compound & space group & case & method & remark & result \\
\hline
the reaction HfBr* → Hf* + Br* on Si-terminated HfSi(210) (axes b < c < a) & - & - & harmonic transition-state theory on r2SCAN+rVV10//rev-vdW-DF2 & the same calculation in rev-vdW-DF2 missed its lab check on barriers & log10 of the rate constant of the forward reaction in s⁻¹ at 200 °C 0.3; log10 of the rate constant of the forward reaction in s⁻¹ at 300 °C 2.4; log10 of the rate constant of the forward reaction in s⁻¹ at 400 °C 3.9; log10(k_rev/s⁻¹) at 300 °C, per site at unit coverages 12.2 \\
gas-phase reaction LaCl2(NEtMe) → LaCl2 + NEtMe & - & - & a collision-limit estimate on ωB97M(2)//PBE0-D3(BJ) & not checked against measurements & upper bound on log10(k∞/s⁻¹) at 200 °C -21.6; upper bound on log10(k∞/s⁻¹) at 300 °C -14.5; upper bound on log10(k∞/s⁻¹) at 400 °C -9.4 \\
isolated neutral Ag–In diatomic system & - & lowest-energy electronic state found & scalar-relativistic r2SCAN & - & energy separation of the two lowest-lying electronic configurations found at an internuclear distance of 0.5 Å 0.29 eV; energy separation of the two lowest-lying electronic configurations found at an internuclear distance of 0.6 Å 0.57 eV; energy separation of the two lowest-lying electronic configurations found at an internuclear distance of 0.7 Å 0.92 eV; energy separation of the two lowest-lying electronic configurations found at an internuclear distance of 0.9 Å 0.57 eV; energy separation of the two lowest-lying electronic configurations found at an internuclear distance of 1 Å 0.26 eV; energy separation of the two lowest-lying electronic configurations found at an internuclear distance of 1.1 Å 0.80 eV \\
gas-phase dissociative ionization e⁻ + AlCl2(OMe) → AlCl2⁺ + OCH3 + 2 e⁻ & - & - & ωB97M-V//ωB97X-D3(BJ) & not checked against measurements & thermodynamic threshold (T = 0 K) 12.58 eV \\
tetragonal niobium monoarsenide (NbAs) & I41md, no. 109 & substrate-free layer, 1.18 nm thick, parallel to the (001) plane, non-symmetric slab, 8 layers of atoms, niobium-terminated upper face decorated with ordered oxygen adatoms (8.3 nm⁻²), at 300 K, current parallel to the less resistive <100> axis in the film plane & PBEsol on rescaled r2SCAN geometries & not checked against measurements & width-normalized ballistic conductance 5.30 G₀/nm; area-normalized ballistic conductance 0.351 ×10¹⁵ S/m²; per-area ballistic conductance ratio (G/A)/(G/A)_bulk 6.47; conductivity relative to bulk at the same constant relaxation time 5.95; ballistic conductance normalized to the clean-film value in the same crystallographic direction 0.961 \\
a free-standing (100) film of 8 cation layers cut from tetragonal (P42/nmc) HfO2 & - & indexed on a 3.6 × 3.6 × 5.2 Å cell, at +1.5% biaxial strain, bare & PBEsol on r2SCAN+rVV10 geometries & not checked against measurements & parent-crystal energy at the film's strain, referenced to the bulk monoclinic P21/c phase at zero strain 149.1 meV per cation \\
the reactant complex of the gas-phase ligand exchange InCl3 + SiH3N(CH3)2 → In(N(CH3)2)Cl2 + SiH3Cl & - & singlet & ωB97X-D3(BJ) & - & relative entropy at 298 K and 1 bar (vs. separated reactants) -167.6 J/(mol K); sum of Hirshfeld charges on the atoms of the first reactant -0.29 e \\
methylated amorphous SiO2 (a model of SiOCH), with 2.8 Si-CH3 and 1.4 OH per nm², carrying the product of O-H* + MoOCl4 → O-MoOCl3* + HCl & - & reaction MoOCl3* + H2 → MoHCl3(OH)*, 1.45 nm² cell, gas at 10 Pa & transition-state theory on r2SCAN+rVV10 & not checked against measurements; one patch of a glass that a learned potential made; the reference surface relaxed to a lower form; the slab may have a lower form; with estimated vibrations & log10 of the first-order pre-exponential factor for reaction of the adsorbed species in s⁻¹ at 250 °C 9.9; common logarithm of the forward reaction rate coefficient (per second, from the adsorbed state) at 250 °C -9.4 \\
rock-salt TaC Σ3 (11-1)/(-1-15)[1-10] asymmetric tilt grain boundary & - & - & RPBE & not checked against measurements & separation work 3.78 J m-2 \\
wurtzite AlN & P63mc & Pb on Al's site, charge -1, no free-carrier scattering, 1e20 defects/cm³ & PBEsol (partly with r2SCAN force constants) + T-matrix and Boltzmann transport & the same calculation in r2SCAN missed its lab check on dopants that give free carriers & average phonon-defect relaxation rate 1/τ at 2 THz, mass mismatch only 14 ns⁻¹; average phonon-defect relaxation rate 1/τ at 3 THz, mass mismatch only 370 ns⁻¹; average phonon-defect relaxation rate 1/τ at 4 THz, mass mismatch only 330 ns⁻¹; average phonon-defect relaxation rate 1/τ at 6 THz, mass mismatch only 68 ns⁻¹; average phonon-defect relaxation rate 1/τ at 8 THz, mass mismatch only 65 ns⁻¹; average phonon-defect relaxation rate 1/τ at 12 THz, mass mismatch only 74 ns⁻¹ \\
In-Ga-Zn oxide (amorphous, 10:1:1 metal atomic ratio) & - & O atom (bonded to 4 In at 2.12 to 2.52 Å), pristine structure from quench run 4 & DFT (r2SCAN) & such values missed their lab check; a learned potential made the glass & ¹⁷O quadrupolar coupling constant C_Q 1.23 MHz; electric-field-gradient (EFG) asymmetry η 0.22 \\
hexagonal ZnMgY & P-62m, no. 189 & r2SCAN-optimized geometry & r2SCAN+SOC & - & (ρ₀λ)_a, constant mean free path 27.4 ×10⁻¹⁶ Ω m²; resistivity–mean free path product for transport along c, constant-λ approximation 9.28 ×10⁻¹⁶ Ω m²; resistivity times electron mean free path (same λ for all states, from the directional mean of the conductivity) 16.6 ×10⁻¹⁶ Ω m² \\